Computed values

According to PBEsol, Se substituting for S in CdAl2S4 in I41/amd (1 in 16) has a substitutional energy of 0.49 eV.

According to r²SCAN+rVV10, CuAgIn2Se4 in I-4 has a G_Hill of 17.05 GPa, a VRH Young's modulus of 46.70 GPa, a mixing enthalpy with respect to I-42d CuInSe2 and I-42d AgInSe2 of 4.361 meV per atom, a Poisson's ratio ν_H in the Hill approximation of 0.369, a longitudinal sound velocity v_l (polycrystalline) of 3.781 km s⁻¹ and a transverse acoustic velocity v_T in polycrystalline form of 1.720 km s⁻¹.

At the HSE06@PBE level, InAl2P2As in P3m1 shows a computed width of the largest electronic gap close to E_F of 1.421 eV and a computed highest occupied to lowest unoccupied eigenvalue gap of 1.421 eV.

According to vdW-DF, a neutral O monovacancy (site 2 of 4) in SnSiO4 in #4 (24-site supercell, all Δμ = 0 relative to the elemental phases) (remark: doubtful: it includes the strain energy of another functional's geometry) has an energy of formation of 3.23 eV.